Simulation summary

Q: What does r²SCAN+rVV10 give for the monoclinic InWO$_4$(010) surface (P2$_1$/c, No. 14) (slab thickness = 7.2 Å)?
A: The work function is 5.30 eV.